Calculated properties

Formula  Space group  System  Theory  Remark  Result
bare TiN(100) slab  -  reaction phenol → C6H5O* + H* (by C-H scission, on the surface's metal atoms), 1.16 nm² supercell, gas pressure 10 Pa  transition-state theory on optB88-vdW//r2SCAN+rVV10  r2SCAN+rVV10 missed its lab check on sticking probabilities; assumes that the H is carried off; with estimated vibrations  log10(r$_{net}$ / s⁻¹) per site at 150 °C, competing reactions neglected -5.6; log10(r$_{net}$ / s⁻¹) per site at 250 °C, competing reactions neglected -4.6; log10(r$_{net}$ / s⁻¹) per site at 350 °C, competing reactions neglected -4.0; log10(r$_{net}$ / s⁻¹) per site at 450 °C, competing reactions neglected -3.5
clean Ru(0001)  -  reaction Hf(MeCp)2Me(OMe) → Hf(MeCp)2(OMe)* + Me* (Hf(MeCp)2Me(OMe) = methoxo(methyl)bis(methylcyclopentadienyl)hafnium) at a full inhibitor layer of butanethiol (bound by BuSH → C4H9S* + ½ H2; 5.7 per nm²), less one molecule per cell,, 1.57 nm² supercell, gas pressure 10 Pa  transition-state theory on rev-vdW-DF2//r2SCAN+rVV10  not checked against measurements; a product has no bond to the surface, and might desorb; from a constrained structure, not a true saddle; the product can fall back, so it assumes a further step that takes 1 s; with estimated vibrations  log10(r$_{net}$ / s⁻¹) per site at 150 °C, competing reactions neglected -28.7; log10(r$_{net}$ / s⁻¹) per site at 250 °C, competing reactions neglected -24.1; log10(r$_{net}$ / s⁻¹) per site at 350 °C, competing reactions neglected -21.5
amorphous oxide with a metal composition of In:Ga:Zn = 5:1:3  -  In atom (bonded to 6 O; 3.63 Å from the defect) at an O vacancy (charge 0; the missing O was bonded to 1 Ga and 2 Zn; nearest metals Ga at 1.6 Å, Zn at 1.7 Å, Zn at 1.7 Å, Zn at 3.0 Å and Zn at 3.2 Å)  LAK on r2SCAN geometries  such values missed their lab check, which had only other elements; a learned potential made the glass  ¹¹⁵In nuclear quadrupole coupling constant (C_Q) 244 MHz
the reaction CH2CHCC* → CHCHCC* + H* on Cu(111)  -  -  harmonic transition-state theory on rev-vdW-DF2  this method missed its lab check on barriers  log₁₀ of the forward rate constant k$_{f}$ (s⁻¹) at 200 °C 0.5; log₁₀ of the forward rate constant k$_{f}$ (s⁻¹) at 300 °C 2.5; log₁₀ of the forward rate constant k$_{f}$ (s⁻¹) at 400 °C 4.0; log10 of the backward rate constant in site⁻¹ s⁻¹ at 300 °C and unit coverages 7.3
amorphous SiO2 with 4.1 OH per nm²  -  MoO2Cl2 adsorbed on a full inhibitor layer of 2,2,6,6-tetramethyl-3,5-heptanedione (enol) (bound by Hthd + OH* → C11H19O2* + H2O; 1.4 per nm²), less one molecule per cell,, 1.45 nm² cell, gas at 10 Pa  transition-state theory on HSE06-D3(BJ)//r2SCAN+rVV10  not checked against measurements; one patch of a glass that a learned potential made; the slab has a lower form; with estimated vibrations  log10 of the equilibrium fractional coverage by the intact molecule at 400 °C, ignoring reactions -6.3
aqueous cleavage of the Si-H bond of Si(SiH3)(NH2)(OH)-H (a cluster model of silicon with nitrogen) by HF2⁻  -  with 3 extra explicit water molecules and 1 M etchant, via an associative route other than the lowest route identified  r2SCAN-D4/SMD//B3LYP-D4  this method missed its lab check  maximum Gibbs energy rise from the reactants or any minimum to a later transition state at 25 °C 73.9 kJ mol⁻¹
Si(100)-2×1 surface saturated with H–Si–Si–OH dimers, all oriented the same way within a row  -  Cl atom (bonded to Si of the surface) of reacted ClF3 (split into Cl (on Si) and 3 × F (on Si)), surface coverage 0.85 nm⁻²  PBEsol ΔSCF on r2SCAN+rVV10 geometries  other products may be lower  BE(Cl 2p3/2) relative to E$_{vac}$ of the surface prior to adsorption (single-line experimental calibration) 204.17 eV
the reaction MoO2Br2* + SiI3* → MoO2Br* + SiBrI3* on Si-terminated tetragonal MoSi2(112)  -  -  r2SCAN+rVV10//rev-vdW-DF2  the same calculation in rev-vdW-DF2 missed its lab check; further bonds break past the saddle  barrier height from the separately adsorbed reactants 0.59 eV
gas-phase dissociation FeCp⁻ → Fe + Cp⁻  -  -  ωB97M-V//ωB97X-D3(BJ)  not checked against measurements; unsure, as CCSD(T) disagrees  dissociation energy D_0 1.42 eV
rhombohedral LiTaO$_{3}$ (11$\bar{2}$0)  R3c  LiNbO3-type structure, 15.4 Å slab, relaxed in the 1×1 cell, a cut that shares one atomic plane's atoms between the two sides, with Li and Ta outermost on both sides, for the outermost O atom  DFT (r2SCAN)  may depend on the slab's thickness; the slab may have begun to change phase, so it may depend on the thickness  outward displacement from the ideal bulk position 1.61 Å; in-plane shift Δr$_{∥}$ from the bulk lattice site 3.50 Å; Bader effective charge Q -1.11 e; nearest O–Ta separation 1.768 Å
amorphous Al2O3 with 7.2 OH per nm²  -  reaction Mo(MeCp)(CO)2(NO) → Mo(MeCp)(CO)(NO)* + CO (Mo(MeCp)(CO)2(NO) = dicarbonyl(methylcyclopentadienyl)(nitrosyl)molybdenum) at a full inhibitor layer of (dimethylamino)trimethylsilane (bound by SiMe3(NMe2) + H* → SiC3H9* + C2H7N; 2.7 per nm²), 1.11 nm² cell  r2SCAN+rVV10  not checked against measurements; an unconfirmed saddle; one patch of a glass that a learned potential made; the slab has a lower form  apparent activation energy relative to the separated reactants 1.88 eV; reaction barrier from the adsorbed state 2.64 eV; change in transition-state energy due to the inhibitor (inhibited − uninhibited, most favorable site on each) 1.77 eV
gaseous MoCpF2⁻  -  triplet, anion of: (cyclopentadienyl)difluoromolybdenum  ωB97X-D3(BJ)  -  Hirshfeld atomic charge of Mo 0.35 e; net Hirshfeld charge on the C₅H₅ ligand -0.52 e; minimum Hirshfeld charge on a single F atom -0.42 e; maximum Hirshfeld partial charge among the F atoms -0.41 e; Mo Hirshfeld spin population 1.58; Hirshfeld spin density on the cyclopentadienyl ligand 0.25
gaseous WO(OH)  -  name: hydroxooxotungsten  r2SCAN-D4//ωB97X-D3(BJ)  not checked against measurements; a ground state's spin is unsure  adiabatic electron affinity (AEA) 1.11 eV; VDE (anion) 1.20 eV
NH$_{2}$/NH-terminated amorphous Si$_{3}$N$_{4}$ (4.3 NH$_{2}$/nm², 4.3 NH/nm²)  -  reaction N-H* + HfCp(NMe2)3 → N-Hf(C5H5)(NMe2)2* + HNMe2 (HfCp(NMe2)3 = (cyclopentadienyl)tris(dimethylamido)hafnium) at a full inhibitor layer of acetic acid (bound by AcOH + NH2* → C2H3O2* + NH3; 4.3 per nm²), 1.16 nm² supercell  HSE06-D3(BJ)//r2SCAN+rVV10  not checked against measurements; its edge-sharing tetrahedra may be unusually reactive; one patch of a glass that a learned potential made; the slab has a lower form  reaction energy to the fully separated products, referenced to the separated reactants 0.31 eV
gas-phase dissociative electron attachment e⁻ + ZnEt(OiPr) → ZnEt + OiPr⁻  -  -  ωB97M-V//ωB97X-D3(BJ)  not checked against measurements  thermochemical threshold at 0 K 2.02 eV
the gas-phase dissociative ionization e⁻ + CuCl(PF3) → Cu(PF3) + Cl⁺ + 2 e⁻  -  -  ωB97M-V//ωB97X-D3(BJ)  not checked against measurements  thermochemical threshold at 0 K 17.98 eV
the gas-phase reaction Ag(OEt) → Ag(OH) + C2H4  -  -  transition-state theory on r2SCAN-D4//ωB97M-V  not checked against measurements; the program warned about an electronic state  decadic logarithm of k∞ in s⁻¹ at a temperature of 200 °C -6.5; decadic logarithm of k∞ in s⁻¹ at a temperature of 300 °C -3.1; decadic logarithm of k∞ in s⁻¹ at a temperature of 400 °C -0.7
amorphous oxide with a metal composition of In:Ga:Zn = 3:1:2  -  O atom (bonded to 2 In and 1 Ga at 1.84 to 2.15 Å), melt-quench model no. 7, without defects  LAK on r2SCAN geometries  such values missed their lab check; a learned potential made the glass  ¹⁷O QCC (C_Q) 3.30 MHz
clean Rh(111)  -  C atom (bonded to 3 H and C; one of 2 alike) of intact adsorbed iPrOH, surface coverage 1.01 nm⁻²  r2SCAN ΔSCF on r2SCAN+rVV10 geometries  not checked against measurements  core-level C 1s binding-energy shift (relative to C bonded to 3 H and C in gaseous iPrOH, after adding the adsorbate-free surface's work function) -0.87 eV; initial-state part of the C 1s shift (relative to C bonded to 3 H and C in gaseous iPrOH, after adding the adsorbate-free surface's work function) 1.30 eV; final-state (screening) part of the C 1s shift (relative to C bonded to 3 H and C in gaseous iPrOH, after adding the adsorbate-free surface's work function) -2.17 eV
Si$_{4}$O$_{5}$N$_{2}$ glass  -  one Ne atom, solute at rest in its lowest-energy site in one amorphous cell, centred 2.74 Å from the nearest atom of the solute-free host, minimum solute–host separation r(Ne–O) = 2.77 Å  r2SCAN+rVV10  a learned potential made the glass  net Bader charge of the neon atom -0.02 e; maximum atomic displacement of the glass 0.04 Å; glass strain energy 0.00 eV
product complex (PC) for the abstraction RhCl3(g) + SiCl3(g) → RhCl2(g) + SiCl4(g)  -  S = 1/2  ωB97M-V//ωB97X-D3(BJ)  not checked against measurements; a ground state's spin is unsure  enthalpy change from the free reactants at 298 K -295.0 kJ mol⁻¹
gas-phase reaction Zr(NCO)(OMe)3 → Zr(OMe)3 + NCO  -  -  PBE0-D3(BJ)  not checked against measurements  bond dissociation enthalpy at 298 K 499.8 kJ mol⁻¹; ΔS$_{rxn}$ at 298 K and 1 bar 179 J/(mol K)
the reaction CH3C(CH2)CH3* → CH3C(CH)CH3* + H* on W(110)  -  -  r2SCAN+rVV10//rev-vdW-DF2  not checked against measurements  reaction energy with each species adsorbed separately -0.59 eV
the gas-phase reaction Ru(dmbd)(CO)2 + Si(NH2)4 → RuH(NHSi(NH2)3)(dmbd)(CO)2  -  second reactant: a molecular model of an amino group; surface modeled: silicon nitride; dmbd: 2,3-dimethylbutadiene  transition-state theory with Eckart tunneling on ωB97M-V//ωB97X-D3(BJ)  not checked against measurements; the pair has a much lower bound form, so the molecule may stay on the site instead; part of the path wasn't followed, so the barrier may be higher  log10 of the high-pressure-limit rate constant (cm³ molecule⁻¹ s⁻¹) at 100 °C -25.5; log10 of the high-pressure-limit rate constant (cm³ molecule⁻¹ s⁻¹) at 200 °C -23.5; log10 of the high-pressure-limit rate constant (cm³ molecule⁻¹ s⁻¹) at 300 °C -22.2; log10 of the high-pressure-limit rate constant (cm³ molecule⁻¹ s⁻¹) at 400 °C -21.2